Calculated properties

At the optB88-vdW//rev-vdW-DF2 level, the dissociation step *CH3CO → *CH3 + *CO on O/Rh(111) with 11.9 O atoms per nm² already on the surface (1.01 nm² cell) (remark: the same calculation in rev-vdW-DF2 missed its lab check on clean surfaces' barriers) shows a barrier height from the adsorbed reactant to the transition state of 1.32 eV, a reverse activation barrier from the separately adsorbed products of 1.69 eV and a change in apparent activation energy relative to the clean surface, both measured from the gas phase of 0.86 eV. At the RPBE//rev-vdW-DF2 level, Al(CH3)2 adsorbed on Al/Sc-terminated Al3Sc(111) precovered with 2.5 (MeCp) per nm² (2.03 nm² cell) (remark: the same calculation in rev-vdW-DF2 missed its lab check on clean surfaces; the surface itself rearranges; may include a further rebuilding of the surface) shows an energy of formation from Al(s), CH4(g) and H2(g) of 1.92 eV. According to r2SCAN, substitutional Cd on the Al site at the Sb-core 30° Shockley partial in AlSb (F-43m, cubic) (Burgers vector 1/6⟨112⟩, line along ⟨110⟩, glide plane (111), core structure: glide set, with its core atoms paired along the line, one defect per 17.5 Å of line) has a nearest-neighbor distance of Cd at the dislocation core, charge state -1 of 2.79 Å, a Löwdin atomic charge of Cd at the dislocation core (defect charge state -1) of 1.19 e, a distance from the dislocation core center to the most stable site, q = -1 of 2.4 Å and an excess Voronoi volume, in the undecorated dislocation core, of the lowest-energy site for defect charge -1 of 6.5 %. According to r²SCAN ΔSCF on r²SCAN+rVV10 geometries, a surface O atom (bonded to 2 Ti, and to Ti of the adsorbate; 0.1 Å above the adsorbate-free surface's top heavy atom) beside the adsorbed product of the step Ti(OiPr)4 → Ti(OiPr)3* + OiPr* on bare anatase-phase TiO2 (101) substrate (coverage 0.86 per nm²) (remark: its lab check passed, but had no case like this; the product may have lower forms) has an EB(O 1s) (adsorbate-free surface E_vac = 0, calibrated to one experimental line) of 535.95 eV, an O 1s core-level shift with respect to the substrate line of 0.37 eV, an initial-state part of BE(O 1s) − BE(substrate O 1s) of 0.22 eV and a final-state contribution to the O 1s core-level shift relative to the substrate peak of 0.15 eV. According to r²SCAN on HSE06 geometries, mercury substituting for hafnium in m-HfO2 (charge -3, spin 1/2, about C1 symmetry, nucleus: O with 3 Hf at 2.09 to 2.14 Å, 2.59 Å from the atom with the most spin) (remark: this charge is never the stable one; in a test radical the isotropic part was over 25% off the all-electron value) has an isotropic hyperfine parameter a for ¹⁷O of -44.8 MHz and an anisotropic part b of the ¹⁷O hyperfine interaction (A∥ = a_iso + 2b) of -5.65 MHz. At the ωB97M-V/SMD//B3LYP-D4 level, the first transition structure for hydrolytic scission of the In-As bond of In(OH)2(H2O)-AsH2, a molecular model of InAs, in water (4 further explicit waters, in pure water, hydrolysis; at this point: H transfer) shows an In-As Wiberg bond order (bond to the leaving group) of 0.73, an IAO-derived charge of the indium center of 1.42 e and an intrinsic atomic orbital (IAO) charge of the departing arsenic of 0.09 e. At the r2SCAN level, an O atom (bonded to 2 In and 2 Ga; 2.82 Å from the defect) at interstitial H (charge +1; as a hydroxyl; nearest metals In at 2.5 Å, Ga at 2.5 Å, In at 2.6 Å, In at 2.7 Å and Zn at 2.8 Å) in non-crystalline In–Ga–Zn oxide with [In]:[Ga]:[Zn] = 3:1:2 (remark: not checked against measurements; a learned potential made the glass; without the cell's charged background, about 0.2 eV higher per unit of positive charge; with the core hole its sign may differ) shows an O 1s binding energy shift without final-state effects, relative to the O average in the defect-free film of 0.04 eV and an initial-state O 1s core-level binding energy shift relative to the same atom in the defect-free structure of -0.06 eV. According to r²SCAN+rVV10, β-Si3N4(10-10) with 4.5 NH2 and 4.5 NH per nm², after adsorbing 4.5 HF per nm² (1.32 nm² cell) has a N_broken (back bonds, per cell) of 0. At the DD-PBE0 on HSE06 geometries level, copper substituting for germanium in rutile GeO2 (P42/mnm, tetragonal) (charge 0, spin 3/2, about Cs symmetry, nucleus: O with 2 Ge at 1.85 Å and 1 Cu at 1.95 Å, 1.95 Å from the atom with the most spin, mean of 2 alike) shows an isotropic hyperfine parameter a for ¹⁷O of -28.3 MHz, an anisotropic part b of the ¹⁷O hyperfine interaction (A∥ = a_iso + 2b) of -7.16 MHz, an eQV_zz/h at the ¹⁷O nucleus of 8.33 MHz and a net unpaired spin inside the atomic Voronoi polyhedron of 0.133 electrons. According to rev-vdW-DF2, an ordered monolayer of the carboxylic acid C8H8O2 (R-COOH → RCOO* + ½ H2, R = benzyl) on clean Cu(111) single-crystal surface (4.55 molecules per nm², 2 per cell) (remark: this kind of calculation missed its lab check; such changes were mostly too negative) has a work function change upon coating of -0.82 eV. At the G0W0@ωB97X-D3(BJ)//ωB97X-D3(BJ) level, gaseous Ru(vtms)(CO)4 (name: tetracarbonyl(vinyltrimethylsilane)ruthenium) (remark: not checked against measurements) shows a binding energy of occupied level 25 counted down from the HOMO, degenerate levels counted once of 22.8 eV, a binding energy of occupied level 26 counted down from the HOMO, degenerate levels counted once of 23.7 eV and a binding energy of occupied level 27 counted down from the HOMO, degenerate levels counted once of 34.9 eV. At the r²SCAN with a full core hole level, an O atom (neighbours Ga at 1.81 Å (which has 4 O), Ga at 1.92 Å (5 O), Ga at 1.97 Å (5 O)) in non-crystalline In–Ga–Zn oxide with [In]:[Ga]:[Zn] = 1:4:1 (defect-free, quenched sample 8, 1 eV broadening, energy scale calibrated to ZnO's measured peak) (remark: not checked against measurements; a learned potential made the glass) shows an O K-edge σ_abs at peak 1 of 2 of 1.64 Mb and an oxygen K-edge photoabsorption cross section at peak 2 of 2 of 0.57 Mb. At the r²SCAN with half a core hole level, an O atom (neighbours Ga at 1.91 Å (which has 6 O), Ga at 1.93 Å (5 O), In at 2.16 Å (5 O)) in amorphous In-Ga oxide (In:Ga = 2:1) (defect-free, quenched sample 2, 1 eV broadening, energy scale calibrated to ZnO's measured peak) (remark: not checked against measurements; a learned potential made the glass) shows an O K-edge σ_abs at peak 1 of 2 of 0.95 Mb and an oxygen K-edge photoabsorption cross section at peak 2 of 2 of 1.12 Mb. At the HSE06 (partly with r²SCAN force constants) + T-matrix and Boltzmann transport level, a carbon interstitial defect in B1 MgO (charge +4, no free-carrier scattering, 1e20 defects/cm³) (remark: the same calculation in r2SCAN missed its lab check on dopants that give free carriers; the defect's scattering is probably a little low) shows a lattice thermal conductivity at 300 K with a boundary scattering length of 20 nm of 13.3 W/m·K, a lattice thermal conductivity at 300 K with a boundary scattering length of 100 nm of 19.1 W/m·K and a lattice thermal conductivity at 300 K with a boundary scattering length of 1000 nm of 25.5 W/m·K. According to r²SCAN-D4/SMD//B3LYP-D4, the aqueous cleavage of the Si-O bond of Si(C(CH3)3)(OH)2-OSiH3 (a cluster model of a low-k film or a silane's monolayer) by water (helped by H3PO4) (3 further explicit waters, etchant at 1 mol/L, associative path) (remark: this method missed its lab check) has a Gibbs free energy of activation ΔG‡ at 25 °C for the greatest climb from the reactants or any previously reached minimum of 115.6 kJ/mol and a common logarithm of the transition-state theory (TST) rate per bond per second in 1 molar etchant at 25 °C of -7.5. At the r²SCAN on HSE06 geometries level, a defect pair of lithium substituting for gallium and arsenic substituting for nitrogen in wurtzite GaN (charge -1, spin 1/2, about C3v symmetry, nucleus: Ga with 4 N at 1.89 to 1.97 Å, 3.57 Å from the atom with the most spin, mean of 6 alike) (remark: the isotropic part lacks core polarization; in a test radical the isotropic part was over 25% off the all-electron value) shows an A_iso(⁶⁹Ga) of -16.8 MHz and an axial hyperfine coupling constant b of ⁶⁹Ga (with A∥ = a + 2b) of 0.31 MHz. According to RPBE//r²SCAN+rVV10, the reaction H2O(g) → O(surface) + H2(g) on O-covered Ir(100) at a coverage of 20.4 O atoms/nm², starting from the clean surface (1.18 nm² cell) (remark: r2SCAN+rVV10 missed its lab check; a rebuilt layer, which a real surface needn't reach; r2SCAN+rVV10's magnetism here may be an artefact; this coverage is unstable against its neighbours, or a lower structure was missed) has a coverage-averaged reaction energy, 0 → this coverage of 1.50 eV. According to LC-ωPBE-D3(BJ)/SMD//B3LYP-D4, H3PO4-assisted hydrolysis of the Si–Ge bond in the SiGe cluster model Si(GeH3)3-GeH3 in aqueous solution (3 further explicit waters, etchant at 1 mol/L, direct path with no adduct) (remark: this method missed its lab check; rough, as its top isn't a saddle; ωB97M-V's barriers for Ge and SiGe are far above those from measured etch rates) has a Gibbs free energy of activation ΔG‡ at 25 °C for the greatest climb from the reactants or any previously reached minimum of 154.7 kJ/mol and a common logarithm of the transition-state theory (TST) rate per bond per second in 1 molar etchant at 25 °C of -14.3. At the HSE06//r²SCAN+rVV10 level, the reaction S(g) → S(surface) on initially clean, unterminated 4H-SiC(11-20) after adsorbing 0.9 nm⁻² of S (1.07 nm² cell) (remark: r2SCAN+rVV10 missed its lab check on metals) shows a coverage-averaged reaction energy, 0 → this coverage of -4.29 eV. At the r²SCAN+rVV10 level, antipolar orthorhombic (Pbca) Hf0.5Zr0.5O2 with Sc on 3.12% of the cation sites and F on 1.56% of the anion sites (stress-free, one quasi-random Zr16Hf15ScO63F cell) shows a mean Sc charge state from Bader partitioning, positive for electron loss of 2.14 e, a mean Hf charge state from Bader partitioning, positive for electron loss of 2.73 e, a mean Zr charge state from Bader partitioning, positive for electron loss of 2.69 e, a mean O charge state from Bader partitioning, positive for electron loss of -1.35 e and a mean F charge state from Bader partitioning, positive for electron loss of -0.82 e. At the optB88-vdW//rev-vdW-DF2 level, the reaction MoBr4* + SiI3* → MoBr3* + SiBrI3* on Si-terminated hexagonal MoSi2(10-11) (remark: this method puts whole depositions too far uphill; the surface itself rearranges; an adsorbate has partly split) shows an energy change of the surface reaction, each species adsorbed on its own of 0.76 eV. According to DD-PBE0 on HSE06 geometries, a defect pair of titanium substituting for hafnium and a silicon-on-hafnium antisite defect in HfSiO4 (I41/amd, tetragonal) (charge -1, spin 1/2, about Cs symmetry, nucleus: O with 1 Si at 1.63 Å, 1 Ti at 2.11 Å and 1 Hf at 2.23 Å, 2.11 Å from the atom with the most spin, mean of 2 alike) has an isotropic hyperfine parameter a for ¹⁷O of 4.06 MHz, an anisotropic part b of the ¹⁷O hyperfine interaction (A∥ = a_iso + 2b) of -0.40 MHz, an eQV_zz/h at the ¹⁷O nucleus of -3.20 MHz and a net unpaired spin inside the atomic Voronoi polyhedron of 0.000 electrons. According to B3LYP-D4/C-PCM, HO2⁻ cleavage of the Si–N bond in Si(NHSiH3)F2–NHSiH3 (Si3N4 cluster model) in aqueous solution, without O–O bond scission (3 further explicit waters, etchant at 1 mol/L, associative path) (remark: this method missed its lab check; ωB97M-V's Si-N barriers are far below those from measured etch rates) has a free energy difference at 25 °C between the two points that fix the ωB97M-V barrier (upper minus lower) of 44.3 kJ/mol. At the DLPNO-CCSD(T)/CBS//B3LYP-D4 plus ωB97M-V/SMD solvation level, the aqueous oxidation of the Si-H bond of SiH(CH3)2-H (a cluster model of hydrogen-rich SiC or SiCO) by H2O2 (3 further explicit waters, etchant at 1 mol/L, one-step oxidation) (remark: this method missed its lab check; the change with temperature is unreliable; another saddle is lower in this method) shows a common logarithm of the transition-state theory (TST) rate per bond per second in 1 molar etchant at 80 °C of -11.0. According to rev-vdW-DF2 with HSE06 band edges, a zinc interstitial defect in ordered Ga0.875Al0.125As (F-43m, cubic) (an ordered alloy, with the pure elements as reservoirs) (remark: a lower state may be missing; not checked against measurements) has a defect formation energy with EF halfway between the VBM and CBM of 2.32 eV and a favored charge state for the Fermi level at the gap center of 2 e. According to r²SCAN+rVV10//rev-vdW-DF2, the reaction SiH2Cl2* → SiH2Cl* + Cl* on Ni/Si-terminated NiSi(111) precovered with 1.9 Me-amd per nm² (1.54 nm² cell, Me-amd: N,N'-dimethylacetamidinate) (remark: the same calculation in rev-vdW-DF2 missed its lab check on clean surfaces' barriers; an adsorbed state may be short-lived; the search may have missed a lower arrangement of the layer; getting through the layer probably has a higher barrier; an earlier saddle may be higher; the top lies below the separated reactants or products) has a barrier height from the adsorbed reactant to the transition state of -0.14 eV. According to r²SCAN ΔSCF on r²SCAN+rVV10 geometries, a surface Ta atom (bonded to H and 3 N, and to C of the adsorbate; level with the adsorbate-free surface's top heavy atom) beside reacted SiMe3(NMe2) (split into C4H12NSi (on Ta), CH2 (on Ta) and H (on Ta)) on bare θ-TaN(0001), ending in Ta (coverage 1.12 per nm²) (remark: its lab check passed, but had no case like this; the surface is metastable, as it has a lower form; its calibration, in a metal, may not carry over; other products may be lower) has a binding energy of the Ta 4f7/2 photoemission line (zero at the Fermi level, calibrated using one measured line) of 22.82 eV. At the PBEsol on rescaled r²SCAN geometries level, a free-standing 1.2 nm thick (10-10) film of NbSi2 (P6222) (17 atomic layers, both faces Si-terminated and cut 0.66 Å above the next Si layer, 300 K, current along [1-210]) (remark: not checked against measurements) shows a Sharvin conductance per width GSh/W at a Fermi-level offset of -0.2 eV of 3.38 G₀/nm, a Sharvin conductance per width GSh/W at a Fermi-level offset of -0.1 eV of 3.70 G₀/nm, a Sharvin conductance per width GSh/W at a Fermi-level offset of +0.1 eV of 4.07 G₀/nm and a Sharvin conductance per width GSh/W at a Fermi-level offset of +0.2 eV of 3.89 G₀/nm. At the r²SCAN+rVV10 level, iron cluster (n = 5) on a bare NiAl(110) substrate (lowest form found, unreacted with the surface) (remark: this method missed its lab check) shows a binding energy per atom relative to isolated adatoms (positive = bound) of 0.30 eV, a detachment energy of one atom to an isolated adatom of 0.57 eV, a formation energy per atom relative to the bulk metal of 1.04 eV, a cohesive energy per atom of the adsorbed cluster, including its bonding to the surface, vs. free atoms (positive = bound) of 3.85 eV and a splitting energy into 3-atom + 2-atom adsorbed clusters of 0.84 eV. According to r²SCAN on r²SCAN+rVV10 geometries, intact adsorbed AlCl3 on F–Si(100)(2×1) with one Si–F bond per dimer atom (coverage 0.85 per nm²) (remark: at best metastable, as a reacted form is lower) has an adsorption-induced vacuum level shift ΔE_vac (relative to the surface without adsorbate) of 0.16 eV. At the r²SCAN+rVV10 on rescaled r²SCAN geometries level, F bound to the Pt vacancy in PtAl2 (Fm-3m, cubic) (F next to 2 Al) (remark: not checked against measurements; the lowest interstitial has a host atom off its site, which may take a high barrier to reach; in the undisturbed crystal it would dissolve less, bind to vacancies more strongly and perhaps move faster) shows an interstitial F–vacancy binding energy without zero-point correction (positive = attractive) of 1.77 eV and a F–vacancy binding energy (relative to interstitial F, positive for attraction, with r2SCAN ZPE correction) of 1.77 eV. According to RPBE//rev-vdW-DF2, the reaction Si2H6* → 2 SiH3* on Si-terminated IrSi(011) (axes b < a < c) precovered with 2.5 CH2CHCH2 per nm² (1.57 nm² cell) (remark: the path may rise further; only an estimate, as no saddle converged) has a reverse activation barrier from the separately adsorbed products of 2.99 eV.